Calculated properties

* gas-phase dissociative ionization e⁻ + RhCp(chd) → Rh(chd) + Cp⁺ + 2 e⁻, chd: 1,3-cyclohexadiene: PBE0-D3(BJ)//ωB97X-D3(BJ) (remark: not checked against measurements) thermochemical reaction threshold ΔE(0 K) 12.71 eV
* gas-phase electron-impact dissociative ionization TiCl2I + e⁻ → I⁺ + TiCl2 + 2e⁻: CCSD(T)//ωB97X-D3(BJ) (remark: not checked against measurements; includes a large, rough spin-orbit shift) thermochemical reaction threshold ΔE(0 K) 13.30 eV
* the gas-phase dissociative electron attachment e⁻ + SiF(NMe2) → Si(NMe2)⁻ + F: ωB97M-V//ωB97X-D3(BJ) (remark: not checked against measurements; a ground state's spin is unsure) thermochemical reaction threshold ΔE(0 K) 6.35 eV
* gas-phase dissociative electron attachment e⁻ + Si(O)MeF → SiMeF⁻ + O: ωB97M-V//ωB97X-D3(BJ) (remark: not checked against measurements) thermochemical reaction threshold ΔE(0 K) 5.86 eV
* dissociative electron ionisation of isolated Si(NH2) (products: Si⁺, NH2, 2 e⁻): B2GP-PLYP-D3(BJ)//ωB97X-D3(BJ) (remark: not checked against measurements) thermochemical reaction threshold ΔE(0 K) 12.34 eV
* process e⁻ + NbO(NH2)2 → NbO(NH2)⁻ + NH2 (DEA, gas phase): r2SCAN-D4//ωB97X-D3(BJ) (remark: not checked against measurements; a ground state's spin is unsure) thermochemical reaction threshold ΔE(0 K) 3.43 eV
* electron-induced heterolytic cleavage RhH(OAc)2 → Rh(OAc)2⁺ + H⁻ in the gas phase: r2SCAN-D4//ωB97X-D3(BJ) (remark: not checked against measurements; a ground state's spin is unsure) thermochemical reaction threshold ΔE(0 K) 10.30 eV
* gas-phase dissociative electron attachment e⁻ + TaCl4(OiPr) → TaCl4 + OiPr⁻: ωB97M-V//ωB97X-D3(BJ) (remark: not checked against measurements) thermochemical reaction threshold ΔE(0 K) 2.40 eV
* the gas-phase dissociative electron attachment e⁻ + RhBr4 → RhBr3 + Br⁻: CCSD(T)//ωB97X-D3(BJ) (remark: not checked against measurements; a ground state's spin is unsure) thermochemical reaction threshold ΔE(0 K) -1.64 eV
* gas-phase ion-pair production with cation rearrangement (e⁻ + MoH2F → MoH2⁺ + F⁻ + e⁻): CCSD(T)//ωB97X-D3(BJ) (remark: not checked against measurements) thermochemical reaction threshold ΔE(0 K) 8.86 eV
* neutral loss of CO on electron ionization of gaseous RuBr(CO)4 (products: RuBr(CO)3⁺ + CO + 2 e⁻): B2GP-PLYP-D3(BJ)//ωB97X-D3(BJ) (remark: not checked against measurements) thermochemical reaction threshold ΔE(0 K) 9.18 eV
* gas-phase electron-impact dissociative ionization RhOF2 + e⁻ → F⁺ + RhOF + 2e⁻: ωB97M-V//ωB97X-D3(BJ) (remark: not checked against measurements) thermochemical reaction threshold ΔE(0 K) 20.59 eV
* gas-phase electron-impact dissociative ionization CrOCl3 + e⁻ → O⁺ + CrCl3 + 2e⁻: CCSD(T)//ωB97X-D3(BJ) (remark: not checked against measurements; some of this molecule's thresholds have a large triples correction) thermochemical reaction threshold ΔE(0 K) 17.93 eV
* electron-induced dipolar dissociation (DD) of an isolated Cu(OAc) molecule into Cu⁺ and [OAc]⁻: ωB97M-V//ωB97X-D3(BJ) (remark: not checked against measurements) thermochemical reaction threshold ΔE(0 K) 8.04 eV
* gas-phase dissociative ionization e⁻ + Ge(vinyl)3 → Ge(vinyl)2 + C2H3⁺ + 2 e⁻: B2GP-PLYP-D3(BJ)//ωB97X-D3(BJ) (remark: not checked against measurements) thermochemical reaction threshold ΔE(0 K) 10.87 eV
* gas-phase dissociative electron attachment e⁻ + GaMe3(NMe3) → GaMe2(NMe3)⁻ + CH3: B2GP-PLYP-D3(BJ)//ωB97X-D3(BJ) (remark: not checked against measurements) thermochemical reaction threshold ΔE(0 K) 2.93 eV
* gas-phase dissociative ionization e⁻ + SiCl2(OiPr) → SiCl2 + OiPr⁺ (rearranged) + 2 e⁻: B2GP-PLYP-D3(BJ)//ωB97X-D3(BJ) (remark: not checked against measurements) thermochemical reaction threshold ΔE(0 K) 8.81 eV
* the gas-phase dissociative ionization e⁻ + AsO2I → AsO2 + I⁺ + 2 e⁻: r2SCAN-D4//ωB97X-D3(BJ) (remark: not checked against measurements) thermochemical reaction threshold ΔE(0 K) 11.92 eV
* the gas-phase ion-pair formation e⁻ + CF2=CH → C2HF⁺ + F⁻ + e⁻, parent molecule: 2,2-difluorovinyl radical: CCSD(T)//ωB97X-D3(BJ) (remark: not checked against measurements) thermochemical reaction threshold ΔE(0 K) 10.49 eV
* electron-induced heterolytic cleavage WF5(SH) → WF4(SH)⁺ + F⁻ in the gas phase: ωB97M-V//ωB97X-D3(BJ) (remark: not checked against measurements) thermochemical reaction threshold ΔE(0 K) 9.65 eV
* electron-impact ion-pair formation from gas-phase C3F3 yielding CF2⁺ and C2F⁻, parent molecule: trifluoropropargyl radical: r2SCAN-D4//ωB97X-D3(BJ) (remark: not checked against measurements) thermochemical reaction threshold ΔE(0 K) 12.47 eV
* electron-induced heterolytic cleavage CrCl4 → CrCl3⁺ + Cl⁻ in the gas phase: B2GP-PLYP-D3(BJ)//ωB97X-D3(BJ) (remark: not checked against measurements; spin-contaminated) thermochemical reaction threshold ΔE(0 K) 9.14 eV
* the gas-phase dissociative electron attachment e⁻ + CuFCl → CuF + Cl⁻: B2GP-PLYP-D3(BJ)//ωB97X-D3(BJ) (remark: not checked against measurements) thermochemical reaction threshold ΔE(0 K) -1.15 eV
* the gas-phase dissociative ionization e⁻ + BMeEt → BEt⁺ (rearranged) + CH3 + 2 e⁻: CCSD(T)//ωB97X-D3(BJ) (remark: not checked against measurements) thermochemical reaction threshold ΔE(0 K) 11.74 eV